Computed values

B4 ZnO, Ag–Na defect pair (Ag(Zn)–Na(Zn)), charge 0, spin 1, about Cs symmetry, nucleus: Zn with 4 O at 1.95 to 2.02 Å, 3.25 Å from the atom with the most spin, mean of 2 alike / DD-PBE0 on HSE06 geometries / quadrupole coupling constant of ⁶⁷Zn 13.0 MHz / net unpaired spin inside the atomic Voronoi polyhedron 0.004 electrons
wurtzite GaN (P6_3mc), Zn–Zn defect pair (Zn(Ga)–Zn(Ga)), charge 0, spin 1, about Cs symmetry, nucleus: Zn with 4 N at 1.99 to 2.06 Å, part of the defect, 2.06 Å from the atom with the most spin, mean of 2 alike / PBEsol on HSE06 geometries (remark: probably depends on the cell's size) / quadrupole coupling constant of ⁶⁷Zn 17.0 MHz / net unpaired spin inside the atomic Voronoi polyhedron 0.055 electrons
cassiterite (SnO2), Ga–Zn defect pair (Ga(Sn)–Zn(Sn)), charge -2, spin 1/2, about Cs symmetry, nucleus: Zn with 6 O at 2.04 to 2.29 Å, part of the defect, 2.29 Å from the atom with the most spin / DD-PBE0 on HSE06 geometries / quadrupole coupling constant of ⁶⁷Zn 10.5 MHz / net unpaired spin inside the atomic Voronoi polyhedron -0.003 electrons